Simulation summary

Task: estimate the PBEsol result for a neutral vacancy on the P sublattice (VP) (site 2 of 3) in La6P5S (C2/m) (36-atom cell, from the pure elements).
Answer: defect formation energy 3.40 eV